Calculated properties

Ti5Ga3 in I4/mcm
functional: PBEsol+DMFT
largest lasting moment of a d shell in the paramagnet: 0.364 μB
largest instantaneous moment of a d shell: 1.666 μB
mass enhancement of the quasiparticles: 1.331

Y2NiAs2 in P6_3/mmc, Sc_{Y} defect, on 1 of 12 sublattice sites
functional: PBEsol+DMFT
largest lasting moment of a d shell in the paramagnet: 0.048 μB
largest instantaneous moment of a d shell: 0.966 μB

NbPt2S3Te3 in Cm
functional: PBEsol+DMFT
largest lasting moment of a d shell in the paramagnet: 0.223 μB
largest instantaneous moment of a d shell: 1.731 μB
mass enhancement of the quasiparticles: 1.071

La3MnGa3Ge2 in P-62m
functional: PBEsol+DMFT
remark: not the ground state
largest lasting moment of a d shell in the paramagnet: 2.929 μB
largest instantaneous moment of a d shell: 3.230 μB